Simulation summary

## Hf3TiTe8 (space group #166)
rVV10 results
formation energy per atom: -0.71 eV/atom